Computed values

We ran HSE06 on the iron-zinc pair (FeGa–ZnGa) in β-Ga$_2$O$_3$ (charge -1, spin 5/2, on the Ga site with 4 O at a mean 1.84 Å and the Ga site with 6 O at a mean 2.00 Å, about C1 symmetry, nucleus: Ga with 6 O at 1.89 to 2.09 Å, 3.02 Å from the atom with the most spin) and found that its e²qQ/h for ⁶⁹Ga is -13.0 MHz, its quadrupole asymmetry parameter is 0.79, its integrated spin magnetization in the atom's Voronoi volume is 0.005 electrons, its site-projected net spin of s character (PAW sphere) is 0.002 electrons, its site-projected net spin of p character (PAW sphere) is 0.003 electrons and its atomic d spin population ρ$_d$ (PAW sphere) is 0.001 electrons.

When the scandium-vacancy pair (ScGa–VGa) in GaN (charge 0, spin 3/2, about Cs symmetry, nucleus: Ga with 4 N at 1.93 to 1.94 Å, 1.94 Å from the atom with the most spin, mean of 2 alike) is calculated with r2SCAN on HSE06 geometries, the e²qQ/h for ⁶⁹Ga is 7.40 MHz and the integrated spin magnetization in the atom's Voronoi volume is -0.003 electrons.